Calculated properties

Cl-passivated 2×1 Si(100) surface with each dimer atom capped by a single Cl, one impact of a neutral 25 eV Kr atom, normal incidence at 0 K, aimed 0.1 Å off the highest Si, the path missing an Cl 1.9 Å above the top by 0.75 Å and a top-level Si by 0.10 Å, when the force on the projectile is largest by r2SCAN+rVV10 on r2SCAN geometries (remark: not checked against measurements; one trajectory, not a mean) -> potential energy relative to the slab at rest and the projectile at infinity 7.66 eV
amorphous In-Zn oxide (In:Zn = 1:3), O atom (bonded to 4 Zn at 2.00 to 2.15 Å), defect-free, quenched sample 7 by r2SCAN with semicore states (remark: such values missed their lab check; a learned potential made the glass) -> ¹⁷O NMR quadrupolar coupling parameter C_Q -1.89 MHz
SiH(CH3)3* → Si(CH3)3* + H* on Ru(0001) precovered with 5.9 CH3/nm², cell cross-section 1.02 nm^2 by harmonic transition-state theory on rev-vdW-DF2 (remark: this method missed its lab check on clean surfaces' barriers; any barrier to entering the layer is left out; may be too fast, as any rise to the separated fragments isn't counted) -> log10 of the reactive uptake coefficient at 300 °C, excluding site blocking by the layer -2.8
interstitial C atom close to the interface between SiO2 and 4H-SiC(1-100), 6.2 Å deep in the 4H-SiC at interface 2, +2 charge state bonded to 1 C + 2 Si, -2 charge state bonded to 4 Si by TASK (remark: one site in one model; the same calculation in HSE06 missed its lab check) -> (+2/+1) charge transition level above the VBM of 4H-SiC 0.67 eV, (+1/0) charge transition level above the VBM of 4H-SiC 1.28 eV
reaction MoH2Cp2* + O* → MoH2(Cp)* + cyclo[CH(O)CHCHCHCH]* on Mo(111) by rev-vdW-DF2 (remark: the barrier may be far too high, as the path may not begin at the reactant's lowest pose; DFT didn't follow the whole path) -> d(Mo–C) at the transition state for the bond being cleaved 3.04 Å, r(C···O) of the newly forming bond in the transition structure 1.82 Å, ν_imag of the transition state (magnitude, slab frozen) 430 1/cm, net Bader charge on the adsorbate in the activated complex -2.52 e, zero-point energy correction to the forward activation energy -0.02 eV
clean InSb(110), reaction H2S(g) → SH* + H* (dissociative adsorption; SH goes to the In atom and H to the Sb atom) at two bonded surface atoms (bare In and bare Sb), 1.80 nm² cell by r2SCAN+rVV10 -> Bader charge of the reacting Sb atom at the transition state -0.30 e, Bader charge of the reacting In atom at the transition state 0.69 e, Bader charge of the reacting S atom at the transition state -0.36 e, Bader charge of the reacting H atom at the transition state -0.10 e
OH-terminated α-cristobalite SiO2(101) bearing 4.9 single Si–OH groups per square nanometer, O atom (in C2CoNO3; bonded to N; accepting an H bond from O) of the adsorbed product of the step Co(CO)3(NO) → Co(CO)2(NO)* + CO, surface coverage 0.61 nm⁻² by HSE06 ΔSCF on r2SCAN+rVV10 geometries (remark: its lab check passed, but had no case like this; the product may have lower forms) -> O 1s binding energy (referenced to the vacuum level of the adsorbate-free surface, calibrated to one measured line) 538.66 eV, E_B(O 1s) − E_B(substrate O 1s) 0.71 eV
gaseous ZrCl4(AsH3), name: (arsine)tetrachlorozirconium by G0W0@ωB97X-D3(BJ)//ωB97X-D3(BJ) (remark: not checked against measurements) -> electron binding energy of occupied level 1, numbered downward from the highest with degenerate levels taken together 10.6 eV, electron binding energy of occupied level 2, numbered downward from the highest with degenerate levels taken together 11.5 eV, electron binding energy of occupied level 3, numbered downward from the highest with degenerate levels taken together 11.8 eV, electron binding energy of occupied level 4, numbered downward from the highest with degenerate levels taken together 12.3 eV, electron binding energy of occupied level 5, numbered downward from the highest with degenerate levels taken together 12.6 eV, electron binding energy of occupied level 6, numbered downward from the highest with degenerate levels taken together 13.1 eV
amorphous In-Ga mixed oxide with a molar In-to-Ga ratio of 1:2, In atom (with a share of the trapped electrons; neighbours O at 2.13, 2.27, 2.31, 2.46 and 2.53 Å; nearest metal Ga at 2.64 Å; 1.68 Å from the defect) at an O vacancy (charge 0; the missing O was bonded to 2 In and 1 Ga; nearest metals Ga at 1.6 Å, In at 1.7 Å, In at 2.7 Å, In at 2.9 Å and Ga at 3.4 Å) by r2SCAN meta-GGA (remark: not checked against measurements; a learned potential made the glass; with the core hole its sign may differ) -> initial-state contribution to the In 1s binding energy shift from the average over In atoms in the defect-free film 0.57 eV, In 1s binding energy shift without final-state effects, relative to the same atom in the absence of the defect 0.56 eV
β-Si3N4(0001) terminated with 6.0 NH2 and 6.0 NH groups per nm², reaction B-N-H* + AlCl3 → B-N-AlCl2* + HCl (next cycle's ligand exchange; following N-H* + BCl3 → N-BCl2* + HCl and then N-BCl2* + NH3 → N-BCl(NH2)* + HCl and then N-BCl(NH2)* + NH3 → N-B(NH2)2* + HCl; the grafted B is bonded to one NH of the surface), slab area 1.50 nm² per cell by r2SCAN+rVV10 (remark: charges from the smooth valence density) -> Bader charge on the reacting N atom in the transition state -1.82 e, Bader charge on the reacting H atom in the transition state 0.47 e, Bader charge on the reacting Al atom in the transition state 2.41 e, Bader charge on the reacting Cl atom in the transition state -0.69 e
short-circuited metal-insulator-metal stack (metal: Cu(111), insulator: wurtzite Zn0.67Mg0.33O(0001)), t_FE = 8 cation layers, ordered alloy (minority-cation zigzag chains), Cu (fcc) strained to the FE, abrupt interfaces, single domain by RPBE on r2SCAN+rVV10 geometries (remark: not checked against measurements; a band edge is near the Fermi level in r2SCAN+rVV10, so carriers may spill into the film) -> out-of-plane electric field E_z inside the film (negative if antiparallel to P) 1.7 MV/cm
H2O2 adsorbed on bare GaAs(110), coverage 0.74 per nm², reacted: split into OH2 (on Ga) and O (on As and Ga), 1 O-O and 1 O-H bonds opened and 1 O-H bond formed by r2SCAN+rVV10 (remark: this method missed its lab check; other products may be lower) -> reactive adsorption energy relative to the gas-phase molecule (negative = exothermic) -3.70 eV